Task: estimate the r2SCAN with HSE06 band edges + a polaron self-interaction correction result for Li_Al in ordered Ga0.125Al0.875N in Cm (ordered alloy, Wyckoff position 2a, coordinated by 4 N at an average distance of 1.90 Å) (remark: a lower state may be missing; the host's gap may be too narrow).
Answer: (−/2−) thermodynamic transition level above the valence band edge 2.11 eV and (−/2−) thermodynamic transition level below the conduction band edge 3.12 eV

Task: estimate the binary-encounter-Bethe (BEB) theory on G0W0 levels//ωB97X-D3(BJ) result for gaseous WO2(NEtMe)2 (name: bis(ethylmethylamido)dioxotungsten) (remark: not checked against measurements).
Answer: total EI cross section (10 eV) 0.256 Å², total EI cross section (12 eV) 1.01 Å², total EI cross section (15 eV) 3.72 Å², total EI cross section (20 eV) 10.2 Å², total EI cross section (30 eV) 19.9 Å² and total EI cross section (50 eV) 28.1 Å²

Q: What does r²SCAN give for a single interstitial Al atom in a-GeSe (q = +2, mean over supercells) (remark: not checked against measurements; a learned potential made the glass; charge or spin leaves the guest in some cells; a lower path may be missing)?
A: The diffusion barrier for 10 Å of travel starting at the global-minimum site is 1.80 eV.

Task: estimate the PBEsol on rescaled r2SCAN geometries result for Br_i in TiAlN2 in I41/amd (energetically most favorable site, Br supplied by HBr precursor, H2 given off) (remark: not checked against measurements; the small cell strains the interstitial, raising its energy).
Answer: solution energy E_sol excluding zero-point energy 9.86 eV and dissolution energy with r2SCAN zero-point correction 9.88 eV

Q: What does harmonic transition-state theory on r2SCAN+rVV10//rev-vdW-DF2 give for the reaction Co(CH2CHCH2)(CO)3* → Co(CO)3* + CH2CHCH2* on Si-terminated CoSi2(111) precovered with 2.7 N(CH3)2 per nm² (1.49 nm² cell) (remark: the same calculation in rev-vdW-DF2 missed its lab check on clean surfaces' barriers; the path may rise further; a lower path may have been missed; only an estimate, as no saddle converged; may be too fast, as any rise to the separated fragments isn't counted)?
A: The log10 of the forward rate constant in s⁻¹ at 200 °C is 2.7, the log10 of the forward rate constant in s⁻¹ at 300 °C is 4.5, the log10 of the forward rate constant in s⁻¹ at 400 °C is 5.7 and the log10 of the reactive sticking coefficient at 300 °C, neglecting site blocking by the layer is -6.0.

Q: What does RPBE//rev-vdW-DF2 give for CH2OH adsorbed on the (0001) surface of ruthenium precovered with 2.9 tmm per nm² (1.02 nm² cell, tmm: trimethylenemethane) (remark: the same calculation in rev-vdW-DF2 missed its lab check on clean surfaces)?
A: The formation energy E_f with respect to gaseous CH4, H2O and H2 is 2.91 eV and the adsorption energy difference from the bare surface (positive if weaker) is 1.20 eV.

Task: estimate the HSE06 ΔSCF on r2SCAN geometries result for an O atom (of a hydroxyl; neighbours Ga at 1.98 Å (which has 5 O), Zn at 1.98 Å (4 O), Zn at 2.00 Å (4 O); H at 1.019 Å; 1.02 Å from the defect) at interstitial H (charge +1; as a hydroxyl; nearest metals Zn at 2.3 Å, Ga at 2.3 Å, Zn at 2.4 Å, Ga at 2.6 Å and Ga at 2.6 Å) in amorphous ternary oxide containing gallium and zinc in a mole ratio of 1 to 1 (remark: a learned potential made the glass; without the cell's charged background, about 0.2 eV higher per unit of positive charge).
Answer: O 1s core-level shift (CLS) from the mean O binding energy in the pristine film 1.04 eV

Task: estimate the r2SCAN-D4/SMD//B3LYP-D4 with 12 explicit outer waters result for the aqueous equilibrium [Cr(C2H7O7P2)(H2O)5]²⁺ ⇌ [Cr(C2H6O7P2)(H2O)4]⁺ + H2O + H⁺ (ligand, in any protonation state: 1-hydroxyethane-1,1-diphosphonate) (remark: the same calculation in ωB97M-V/SMD missed its lab check; the method's mean absolute error on like measurements is 2.6 log units).
Answer: −log K_a at 25 °C -2.5

Task: estimate the optB88-vdW on rev-vdW-DF2 geometries result for an ordered monolayer of the carboxylic acid C12H22O2 (R-COOH → RCOO* + ½ H2, R = undec-10-enyl) on unmodified molybdenum (110) (remark: not checked against measurements; a small difference, which magnifies errors; at one density or more, a carboxylate has bent over, and binds through its carbon too).
Answer: differential reaction energy per molecule from 3.58 to 4.09 molecules/nm² (negative = favorable) -3.3 eV and differential reaction energy per molecule from 4.09 to 4.77 molecules/nm² (negative = favorable) -3.6 eV

Q: What does PBEsol ΔSCF on r2SCAN+rVV10 geometries give for a Nb atom (bonded to 5 Cl, and to 3 O of the surface) of intact adsorbed NbCl5 on bare (0001) surface of α-Al2O3 (adsorbed at an areal density of 0.73/nm²) (remark: its lab check passed, but had no case like this; its calibration, in a metal, may not carry over; at best metastable, as a reacted form is lower; less sure, as electrons probably drifted into a level that the hole pulls down; less sure for a transition metal in a compound)?
A: The BE(Nb 3d5/2) relative to E_vac of the surface prior to adsorption (single-line experimental calibration) is 212.46 eV.

Task: estimate the r2SCAN+rVV10 result for Bi_As in ordered AlSb0.5As0.5 in P-4m2 (alloy with an ordered atomic arrangement).
Answer: Bader charge on Bi for defect charge state q = 0 -1.71 e

Q: What does PBE0-D4//rev-vdW-DF2 give for solid Fe(C18H26Si) (C18H26Si has SMILES CC1(C)C=C[C-]([Si](C)(C)[C-]2C=CC(C)(C)C=C2)C=C1) (molecular crystal, space group P21/c, Z = 4 in the primitive cell) (remark: the same calculation in rev-vdW-DF2 missed its lab check on differences between like compounds)?
A: The vibrationless sublimation energy Δ_subE at 0 K is 92.9 kJ/mol, the sublimation enthalpy at 298 K from the static energy with a −2RT correction is 88.0 kJ/mol and the D4 London dispersion contribution to the sublimation energy (no vibrations) is 107.1 kJ/mol.